DFT results

When gaseous Co(tmeda) (name: (tetramethylethylenediamine)cobalt) is calculated with r²SCAN-D4//ωB97X-D3(BJ) (remark: the doublet is spin-contaminated, so the true gap may differ much; a ground state's spin is unsure), the electronic energy of the doublet relative to the quartet is 0.27 eV.
When gaseous MoF2(NH2) (name: amidodifluoromolybdenum) is calculated with B2GP-PLYP-D3(BJ)//ωB97X-D3(BJ) (remark: the doublet is spin-contaminated, so the true gap may differ much), the electronic energy of the doublet relative to the quartet is 0.60 eV.
We ran PBE0-D3(BJ)//ωB97X-D3(BJ) on gaseous Ru(CO)⁺ (quartet, cation of: carbonylruthenium) (remark: the doublet is spin-contaminated, so the true gap may differ much) and found that its electronic energy of the doublet relative to the quartet is 0.49 eV.
When gaseous Mo(O)H (name: hydridooxomolybdenum) is calculated with ωB97M-V//ωB97X-D3(BJ) (remark: the doublet is spin-contaminated, so the true gap may differ much), the electronic energy of the doublet relative to the quartet is 0.35 eV.
When gaseous V(O)Me⁻ (quartet, anion of: methyloxovanadium) is calculated with ωB97M-V//ωB97X-D3(BJ) (remark: the doublet is spin-contaminated, so the true gap may differ much), the electronic energy of the doublet relative to the quartet is 0.26 eV.
We ran B2GP-PLYP-D3(BJ)//ωB97X-D3(BJ) on gaseous MoMeF3⁻ (quartet, anion of: trifluoro(methyl)molybdenum) and found that its electronic energy of the doublet relative to the quartet is 0.36 eV.
We ran B2GP-PLYP-D3(BJ)//ωB97X-D3(BJ) on gaseous Co(acac)2 (name: bis(acetylacetonato)cobalt) and found that its electronic energy of the doublet relative to the quartet is 0.65 eV.
When gaseous Rh(O)H⁺ (quartet, cation of: hydridooxorhodium) is calculated with ωB97M-V//ωB97X-D3(BJ) (remark: the doublet is spin-contaminated, so the true gap may differ much), the electronic energy of the doublet relative to the quartet is 0.34 eV.